Simulation summary

Calculations on Sc2PtAgAl4 (space group Amm2, orthorhombic) with PBEsol yield a cell volume per atom of 17.3 Å³/atom. Calculations on Hf4Al3 (space group P6/mmm, hexagonal) (under biaxial strain of +4.5% in the (0001) plane) with PET-OMat-S (machine-learned potential) yield a ΔE vs. the undeformed cell of 44.36 meV per atom and a mean in-plane stress (negative in compression) of 7.835 GPa. With r2SCAN, we obtain for Mg2SiO4 (magnesium orthosilicate) (space group P-3m1, trigonal) a median energy of optical excitations of 13.24 eV. With r2SCAN+D3(BJ), we obtain for C4H12Br6O4Ta2 (space group P-1, triclinic) a distance from oxygen to the furthest atom in its first coordination sphere of 1.451 angstrom.